We ran SevenNet-0 (machine-learned potential) on strontium zirconium niobium oxide (Sr<sub>2</sub>ZrNbO<sub>6</sub>) [P4/mmm] and found that its formation energy is -2.98 eV atom⁻¹.
We ran DFT (LDA) on Mo<sub>2</sub>S<sub>3</sub>Te [P3m1] (remark: doubtful: it includes the strain energy of another functional's geometry) and found that its formation energy is -0.85 eV atom⁻¹.
We ran vdW-DF2 on InGaO3 [P63/mmc] and found that its formation energy is -1.76 eV atom⁻¹.
When orthorhombic Y2Re4SnGeC2 [Amm2] is calculated with PET-OMat-S (machine-learned potential), the formation energy is -0.15 eV atom⁻¹.
When AlB3N4 [Imm2] is calculated with PBE+D3 (remark: doubtful: it includes the strain energy of another functional's geometry), the formation energy is -0.81 eV atom⁻¹.
When lithium copper indium telluride (LiCuIn<sub>2</sub>Te<sub>4</sub>) [I-4] is calculated with PET-OMAD-S (machine-learned potential), the formation energy is -0.39 eV atom⁻¹.
When indium aluminum nitride (InAl<sub>5</sub>N<sub>6</sub>) [Cm] is calculated with WC, the formation energy is -1.38 eV atom⁻¹.
When tantalum niobium nitride (TaNbN<sub>2</sub>) [P-6m2] is calculated with PBE+rVV10L, the formation energy is -1.21 eV atom⁻¹.
When Mo<sub>3</sub>WS<sub>4</sub>Se<sub>4</sub> [Pm] is calculated with revTPSS (remark: doubtful: it includes the strain energy of another functional's geometry), the formation energy is -0.77 eV atom⁻¹.
We ran DFT-PBE on calcium cadmium sulfide (CaCd<sub>2</sub>S<sub>3</sub>) [Cmmm] (remark: doubtful: it includes the strain energy of another functional's geometry) and found that its formation energy is -0.75 eV atom⁻¹.
We ran PET-OMat-S (machine-learned potential) on SiSn [P6<sub>3</sub>mc] and found that its formation energy is 0.15 eV atom⁻¹.
We ran DFT-PBE on FeNi21InSi6 [F-43m] and found that its formation energy is -0.25 eV atom⁻¹.